Simulation summary

x = 1.75 composition of a-SiOₓ modeled by Si40O70, one triplet O2 molecule, at one cell's bottleneck, in a ring of 7 Si and 7 O atoms, centred 1.99 Å from the nearest atom of the undisturbed glass, closest contact O to O 2.49 Å, at the transition state | r²SCAN+rVV10 (remark: the glass is a bond-switching model; the search can miss sites where the gas takes an electron or reacts) | Bader charge of the molecule: -0.04 e | share of the free molecule's spin that stays on it: 0.99 | bond length in the molecule: 1.227 Å | largest displacement of an atom of the glass: 0.59 Å | strain energy of the glass: 0.45 eV
amorphous phase of LaAlO3, one N2 molecule, site of lowest insertion energy in one supercell, nearest atom of the unperturbed glass 2.17 Å from its center, tightest contact N–O 2.69 Å, thermal motion neglected | r²SCAN+rVV10 (remark: a learned potential made the glass; bonds of the glass change; counted from a lower form of the glass) | Bader charge of the molecule: -0.13 e | bond length in the molecule: 1.116 Å | largest displacement of an atom of the glass: 1.31 Å | strain energy of the glass: 0.28 eV
amorphous phase of MgAl2O4, one H2 molecule, site of lowest insertion energy in one supercell, nearest atom of the unperturbed glass 2.37 Å from its center, tightest contact H–O 2.31 Å, thermal motion neglected | r²SCAN+rVV10 (remark: a learned potential made the glass) | Bader charge of the molecule: -0.03 e | bond length in the molecule: 0.746 Å | largest displacement of an atom of the glass: 0.13 Å | strain energy of the glass: 0.06 eV